First-principles data

[r2SCAN+D3(BJ)-ATM+SOC] hexagonal Si1 Ta1 Zr1 (P-62m, #189), keeping the ZrMoSi lattice: computed band gap Eg = 0.00 eV